Calculated properties

diamond cubic Si, vacancy-oxygen pair (v_Si–Oᵢ), charge -1, spin 1/2, about C2v symmetry, nucleus: Si with 4 Si at 2.36 to 2.37 Å, 3.97 Å from the atom with the most spin, mean of 2 alike by r2SCAN on HSE06 geometries (remark: rough, as it's sensitive to the k-mesh; the isotropic part lacks core polarization) => isotropic ²⁹Si hyperfine parameter A_iso -20.0 MHz, axial spin-dipolar term b of the ²⁹Si A-tensor (A∥ = a_iso + 2b) -2.99 MHz